PBEsol run on TaPd2 (Immm), (100) surface, 4.3 Å film finished: WF = 4.7 eV
PBEsol run on Y₈GeAs₃Te₃ (R3̄m), Cᵢ× center, supercell size: 30 atoms, reference: pure elements finished: formation energy E_f = -0.2 eV
r2SCAN+SOC run on CoCuSnBi (P3m1), Biᵢ× center, cell size N_atoms = 36 finished: DOS within ~0.4 eV of EF = 0.564 states/eV per atom
PET-OMat-S+D3(BJ) (machine-learned potential) run on Ga5AlNP5 (Pm), Zn substituting for Ga (site 4 of 5), 1 in 10 finished: substitutional energy = 0.9 eV
PBEsol run on V₂Se₃ (Cm) finished: DOS within ~0.4 eV of EF = 0.739 states/eV per atom
HSE12s run on SrCaSb (I4/mmm), (100) surface, 9.7 Å slab finished: conduction band minimum below the vacuum level = 2.4 eV
PBEsol run on Sc₃Zn₂Ga (P3̄m1), (112̄0) surface, 4.7 Å slab finished: surface energy σ = 1.5 J m-2
r2SCAN+D3(BJ)-ATM run on Na₂SrO₂ (P3̄m1), (112̄0) surface, 9.4 Å slab finished: IP = 3.7 eV
mBJ run on ordered AlP₀.₅As₀.₅ (P4̄m2), V(P)× center, cell size N_atoms = 32 finished: net spin magnetisation per cell = 1 μ_B, highest spin magnetic moment among all atomic sites = 0.036 μ_B
LDA run on Zr₃PdZn₂ (P4/mmm), V(Pd)× center, cell size N_atoms = 24 finished: DOS within ~0.4 eV of EF = 0.838 states/eV per atom
PET-OMat-S (machine-learned potential) run on V₇Cr (I4/mmm) finished: C11 = 193.5 GPa, C12 = 198.0 GPa, C13 = 135.8 GPa, C33 = 250.9 GPa, C44 = -3.03 GPa
LDA run on ScAuIn, slab model of the (112̄0) surface, approximately 9 Å thick, with Ga on the outermost In sites finished: DOS within ~0.2 eV of EF = 1.024 states/eV per atom
PBEsol run on V2MoMn (F-43m) finished: cell volume per atom = 13 Å³ per atom
LDA run on Sc₃Zr (P4/mmm), (110) surface, 9.0 Å slab finished: WF = 2.6 eV
HSE06 run on Ti3Pt4Bi4 (I-42m) finished: theoretical bandgap = 0.8 eV
r²SCAN run on Ta2Nb (P-3m1), (10-10) surface, 4.0 Å film finished: WF = 4.2 eV
PBEsol run on Cu₂GeSe₃ (P31m) finished: DOS within ~0.4 eV of EF = 0.461 states/eV per atom
HSE06 run on Sr₂ScPt₄Zn₃ (P4̄m2), Zn(Sc)× center, cell size N_atoms = 40 finished: DOS within ~0.4 eV of EF = 0.309 states/eV per atom
EAM (force field) run on AgCu₅ (Cmmm), (010) surface, 10.9 Å slab finished: surface energy σ = 1.5 J m-2
PBEsol+DMFT run on Ti3MnPt12 (P4/mmm) finished: largest persistent d-electron local moment in the paramagnet = 4.084 μ_B, largest equal-time local magnetic moment of any d shell = 4.166 μ_B
PBEsol run on ordered Hf₀.₅Zr₀.₅Ag (Cmm2) finished: bulk modulus B0 = 127 GPa
SCAN run on Cd₆S₂Se₃Te (Pm), S(Se)× center (site 3 of 3), supercell size: 24 atoms, reference: pure elements (remark: doubtful: it includes the strain energy of another functional's geometry) finished: formation energy E_f = -0.1 eV
PBEsol run on Y₂IrAuC (P4/mmm) finished: DOS within ~0.4 eV of EF = 0.380 states/eV per atom, Hill-averaged shear modulus GH = 64.77 GPa, isotropic Young's modulus in the Voigt–Reuss–Hill (VRH) scheme = 167.3 GPa, C11 = 223.5 GPa, C12 = 46.83 GPa, C13 = 65.03 GPa
rev-vdW-DF2 run on Ca₂RhPt₃ (R3̄m), Hᵢ× center, cell size N_atoms = 24 finished: DOS within ~0.4 eV of EF = 0.549 states/eV per atom